r2SCAN, calibrated run on gamma-Fe2SiO4, element: Fe finished: ⁵⁷Fe isomer shift = 1.06 mm/s